First-principles data

baddeleyite-type hafnium dioxide, fluorine–fluorine complex (F_i–F_O), lowest-energy structure taken separately for each charge
functional: HSE06
remark: not checked against measurements
lowest eigenvalue of the elastic dipole tensor in charge state 0 (positive for lattice expansion): -2.2 eV
middle principal value of the elastic dipole tensor Pij at q = 0 (positive = expands the crystal): 2.4 eV
P1 in the 0 charge state (elastic dipole principal values ordered P1 ≥ P2 ≥ P3, positive for dilatation of the crystal): 5.0 eV

4H-carborundum, palladium interstitial (Pd_i), ground-state configuration along the migration path
functional: HSE06
remark: a rival form or path lies close; not checked against measurements
lowest eigenvalue of the elastic dipole tensor in charge state 0 (positive for lattice expansion): 18.1 eV
middle principal value of the elastic dipole tensor Pij at q = 0 (positive = expands the crystal): 27.8 eV
P1 in the 0 charge state (elastic dipole principal values ordered P1 ≥ P2 ≥ P3, positive for dilatation of the crystal): 39.4 eV